Simulation summary

Within ωB97M-V//r2SCAN+rVV10 with a CCSD(T) cluster correction, the reaction O-Si(nPr)(OMe)2* + H2O → O-Si(nPr)(OH)(OMe)* + MeOH (co-reactant's ligand exchange; following O-H* + Si(nPr)(OMe)3 → O-Si(nPr)(OMe)2* + MeOH; the grafted Si is bonded to one O of the surface) on OH-covered a-SiO2 with 4.1 OH nm⁻² (1.45 nm² simulation cell) (remark: not checked against measurements; one patch of a glass that a learned potential made) is found to have an E_ads before reaction (negative = bound) of -0.33 eV, a reaction energy from separated reactants to separated products of 0.18 eV, a reaction energy ΔE, separated reactants → adsorbed products (before desorption) of -0.14 eV and an energy of desorption of the gaseous product of 0.32 eV. Within r2SCAN+rVV10, the reaction NH3(g) → NH2* + H* (dissociative adsorption; NH2 goes to the Si atom and H to the C atom) at an atom of a step's edge and the lower terrace's nearest (bare Si and bare C) on otherwise H-covered 4H-SiC(000-1) with bilayer steps (2.62 nm² cell) (remark: not checked against measurements) is found to have an E_ads before reaction (negative = bound) of -0.19 eV and an E(product) − E(separated reactants) of -3.95 eV. Within r2SCAN+rVV10, the reaction SiMe3(NMe2) → SiMe3* + NMe2* (dissociative adsorption) on Pd(111) clean surface (1.05 nm² simulation cell) (remark: not checked against measurements; r2SCAN+rVV10's magnetism here may be an artefact) is found to have an E_ads before reaction (negative = bound) of -1.51 eV, an E(product) − E(separated reactants) of -0.94 eV and a reaction energy ΔE, separated reactants → product, at the most favorable site found of -1.40 eV. The ligand transfer O* + SiF4 → O-SiF3* + F*, which hands F to a top Zn atom (originally bonded to 3 O) on wurtzite-type ZnO(10-10), clean surface (in-plane supercell area: 1.34 nm2) was studied in HSE06-D3(BJ)//r2SCAN+rVV10 (remark: not checked against measurements), where its E_ads before reaction (negative = bound) equals -1.92 eV and its energy of the product relative to the separated reactants equals -1.38 eV.